According to HSE06 hybrid DFT, BaZnP2 [P21/m] has a computed energy band gap of 0.0 eV.